Simulation summary

Within r²SCAN, Bi2S2Se (space group Immm) is found to have an energy of formation of -0.38 eV/atom.